Computed values

Within r²SCAN, AcCoC2 (space group #38) is found to have a density of 8.79 g/cm³, an energy above competing phases of 32 meV/atom, a cohesive energy of 6.03 eV/atom and a states at Fermi level of 0.32 per eV per atom.
Within r2SCANh, Ca7Pd8InTe8O48 (space group #1) (remark: the magnetic order is undecided) is found to have a largest atomic moment of 0.57 μB and a magnetisation of 0.01 T.
InAl3As4 (space group #215) was studied in G0W0 with spin-orbit coupling, where its computed band gap equals 2.35 eV.
The (111) surface of MnCo7 (space group Fm-3m) was studied in RPBE, where its adsorption energy of C by RPBE equals 1.77 eV.